1. a-InGaZnO₄ cooled at a rate of 270 × 10¹² K/s, O atom (bonded to 2 In, 1 Ga and 1 Zn; to 2 In and 1 Ga without the defect; 3.73 Å from the defect) at an O vacancy holding one H (charge +1; as H on metal; the missing O was bonded to 1 In and 2 Zn; nearest metals Zn at 1.8 Å, In at 2.2 Å, Zn at 2.3 Å, In at 2.8 Å and Ga at 3.1 Å): r2SCAN (remark: such values missed their lab check; a learned potential made the glass; includes a lasting rearrangement of the glass) NQCC C_Q for ¹⁷O 5.16 MHz, asymmetry ηQ of the quadrupole coupling tensor 0.44